First-principles data

When Al(CH3CH(CH2)CH3)2F adsorbed on Al-terminated D023-ZrAl3(110) is calculated with detailed balance with unit sticking on optB88-vdW//rev-vdW-DF2 (remark: the same calculation in rev-vdW-DF2 missed its lab check on binding energies; some starts fell apart, so it may be short-lived), the log10 of the desorption rate constant in s⁻¹ (200 °C) is 0.1, the log10 of the desorption rate constant in s⁻¹ (300 °C) is 3.4 and the log10 of the desorption rate constant in s⁻¹ (400 °C) is 5.6.
When Al(N(CH3)2)2(acac) adsorbed on Al-terminated Ni2Al3(10-11) (acac: acetylacetonate) is calculated with detailed balance with unit sticking on r2SCAN+rVV10//rev-vdW-DF2 (remark: the same calculation in rev-vdW-DF2 missed its lab check on binding energies), the log10 of the desorption rate constant in s⁻¹ (200 °C) is -18.7, the log10 of the desorption rate constant in s⁻¹ (300 °C) is -11.7 and the log10 of the desorption rate constant in s⁻¹ (400 °C) is -6.7.